| formula | system | theory | remark | activation energy per unit area for moving the entire domain wall one step [mJ/m²] |
|---|---|---|---|---|
| 180° domain wall lying on (10-10) in R3c LiNbO3 | 180° X wall, εxx = εyy = -1%, z ∥ polar axis | HSE06 on r2SCAN+rVV10 geometries | not checked against measurements; the cell's two walls differ | 22.9 |